PBEsol predicts that neutral antisite vanadium on the tantalum sublattice in TaVMn [Imma, no. 74] (36-atom cell) has a spin polarization near the Fermi level of 1.19 %, a net μ_spin per cell of 0.553 μB and a highest spin magnetic moment among all atomic sites of 0.428 μB.
BEEF-vdW gives Co2Cu4AgAl [Pmm2, no. 25] (remark: doubtful) a spin polarization near the Fermi level of -53.47 %.
r2SCAN predicts that germanium replacing arsenic (GeAs) in BaMn2PAs [I4mm, no. 107] (1 in 5) has a spin polarization near the Fermi level of 2.50 % and a highest spin magnetic moment among all atomic sites of 3.147 μB.
r2SCAN+D3(BJ)-ATM predicts that nitrogen replacing oxygen (N_O) (next to 2 Sc, 1 V and 1 Zn) in ScZnVO4 [Imma, no. 74] (1 in 16) has a spin polarization near the Fermi level of 99.84 %, a net μ_spin per cell of 7 μB and a highest spin magnetic moment among all atomic sites of 1.636 μB.